[DFT (LDA)] CsRbClI (P4mm, tetragonal), under biaxial strain of -2.4% in the (001) plane (remark: doubtful): directional harmonic mean hole mass ⟨1/mh*⟩⁻¹ = 1.103 mₑ
[DFT-PBEsol] SrCa3Zn2N4 (Amm2, orthorhombic) (remark: doubtful): directional harmonic mean hole mass ⟨1/mh*⟩⁻¹ = 0.762 mₑ
[DFT (r2SCAN)] Ge2Sn3SiN8 (Pm, monoclinic), under biaxial strain of -0.75% in the (100) plane (remark: doubtful): directional harmonic mean hole mass ⟨1/mh*⟩⁻¹ = 1.942 mₑ
[rev-vdW-DF2] ordered W0.25Mo0.75Te2 (Imm2, orthorhombic) (remark: doubtful: two programs disagree under rev-vdW-DF2): directional harmonic mean hole mass ⟨1/mh*⟩⁻¹ = 1.526 mₑ